First-principles data

- C₃ScTa₂ in #71: r2SCAN, intrinsic part, bands filled at 300 K SHC for spin along the spin-current direction (r2SCAN) 60 ħ/e S/cm, spin Hall conductivity (r2SCAN) -209 ħ/e S/cm
- C₃Hf₂Nb in #164: r2SCAN, intrinsic part, bands filled at 300 K SHC for spin along the spin-current direction (r2SCAN) 23 ħ/e S/cm, spin Hall conductivity (r2SCAN) -108 ħ/e S/cm
- Pd6AuTe in Fm-3m: r2SCAN, intrinsic part, bands filled at 300 K SHC for spin along the spin-current direction (r2SCAN) 0 ħ/e S/cm, spin Hall conductivity (r2SCAN) 370 ħ/e S/cm
- MnP-type molybdenum monoarsenide: r2SCAN, intrinsic part, bands filled at 300 K SHC for spin along the spin-current direction (r2SCAN) 106 ħ/e S/cm, spin Hall conductivity (r2SCAN) -99 ħ/e S/cm
- NbPd5Ag2 in I4/mmm: r2SCAN, intrinsic part, bands filled at 300 K (remark: two meshes differ by 21) SHC for spin along the spin-current direction (r2SCAN) 26 ħ/e S/cm
- LaPdHg in P-62m: r2SCAN, intrinsic part, bands filled at 300 K SHC for spin along the spin-current direction (r2SCAN) 244 ħ/e S/cm, spin Hall conductivity (r2SCAN) 200 ħ/e S/cm
- MAX-phase CGaTa₂: r2SCAN, intrinsic part, bands filled at 300 K SHC for spin along the spin-current direction (r2SCAN) 63 ħ/e S/cm, spin Hall conductivity (r2SCAN) -290 ħ/e S/cm
- NaSn2As2 in R-3m: r2SCAN, intrinsic part, bands filled at 300 K SHC for spin along the spin-current direction (r2SCAN) 6 ħ/e S/cm, spin Hall conductivity (r2SCAN) 16 ħ/e S/cm
- SnYZn in #194: r2SCAN, intrinsic part, bands filled at 300 K SHC for spin along the spin-current direction (r2SCAN) 41 ħ/e S/cm, spin Hall conductivity (r2SCAN) -81 ħ/e S/cm
- Hg₃Sr in #194: r2SCAN, intrinsic part, bands filled at 300 K SHC for spin along the spin-current direction (r2SCAN) 82 ħ/e S/cm, spin Hall conductivity (r2SCAN) 563 ħ/e S/cm
- LuRuGe in Pnma: r2SCAN, intrinsic part, bands filled at 300 K SHC for spin along the spin-current direction (r2SCAN) 108 ħ/e S/cm, spin Hall conductivity (r2SCAN) 68 ħ/e S/cm
- Ca₅Hg₃ in #140: r2SCAN, intrinsic part, bands filled at 300 K SHC for spin along the spin-current direction (r2SCAN) 138 ħ/e S/cm, spin Hall conductivity (r2SCAN) 587 ħ/e S/cm
- PdSn in Pnma: r2SCAN, intrinsic part, bands filled at 300 K SHC for spin along the spin-current direction (r2SCAN) 43 ħ/e S/cm, spin Hall conductivity (r2SCAN) 132 ħ/e S/cm
- SiTe₄Y₅ in #87: r2SCAN, intrinsic part, bands filled at 300 K SHC for spin along the spin-current direction (r2SCAN) 25 ħ/e S/cm, spin Hall conductivity (r2SCAN) -37 ħ/e S/cm
- OsPt4 in R-3m: r2SCAN, intrinsic part, bands filled at 300 K SHC for spin along the spin-current direction (r2SCAN) 333 ħ/e S/cm, spin Hall conductivity (r2SCAN) 1254 ħ/e S/cm
- LaTe₄Y₂ in #63: r2SCAN, intrinsic part, bands filled at 300 K SHC for spin along the spin-current direction (r2SCAN) 54 ħ/e S/cm, spin Hall conductivity (r2SCAN) -68 ħ/e S/cm
- C₃Hf₂OZr₂ in #166: r2SCAN, intrinsic part, bands filled at 300 K SHC for spin along the spin-current direction (r2SCAN) 82 ħ/e S/cm, spin Hall conductivity (r2SCAN) -407 ħ/e S/cm
- rock-salt YTe in Fm-3m: r2SCAN, intrinsic part, bands filled at 300 K SHC for spin along the spin-current direction (r2SCAN) 0 ħ/e S/cm, spin Hall conductivity (r2SCAN) -97 ħ/e S/cm
- Ag₃Au₂Sn in #155: r2SCAN, intrinsic part, bands filled at 300 K (remark: two meshes differ by 19) SHC for spin along the spin-current direction (r2SCAN) 29 ħ/e S/cm
- N₅Ta₄ in #87: r2SCAN, intrinsic part, bands filled at 300 K SHC for spin along the spin-current direction (r2SCAN) 43 ħ/e S/cm, spin Hall conductivity (r2SCAN) -45 ħ/e S/cm
- HfZr3N in Pmn21: r2SCAN, intrinsic part, bands filled at 300 K SHC for spin along the spin-current direction (r2SCAN) 114 ħ/e S/cm, spin Hall conductivity (r2SCAN) -34 ħ/e S/cm
- Bi3OS3 in P63/m: r2SCAN, intrinsic part, bands filled at 300 K SHC for spin along the spin-current direction (r2SCAN) 301 ħ/e S/cm, spin Hall conductivity (r2SCAN) 182 ħ/e S/cm
- HSb₂Zr in #160: r2SCAN, intrinsic part, bands filled at 300 K SHC for spin along the spin-current direction (r2SCAN) 31 ħ/e S/cm, spin Hall conductivity (r2SCAN) -22 ħ/e S/cm
- GaNb₆Pd in #200: r2SCAN, intrinsic part, bands filled at 300 K (remark: without its moments) SHC for spin along the spin-current direction (r2SCAN) 36 ħ/e S/cm, spin Hall conductivity (r2SCAN) -408 ħ/e S/cm